Calculated properties

* single Rh impurity in phosphosilicate glass at 1 P : 8 Si, q = -1, ensemble mean over amorphous models, lowest-energy site in each: r2SCAN meta-GGA (remark: this method missed its lab check; the glass is a bond-switching model) distance from Rh to its nearest neighbor 2.04 Å
* excess Rh atom in non-crystalline Hf₂Si₂O₅N₂, q = +1, ensemble mean over amorphous models, lowest-energy site in each: r2SCAN meta-GGA (remark: this method missed its lab check; a learned potential made the glass) distance from Rh to its nearest neighbor 2.05 Å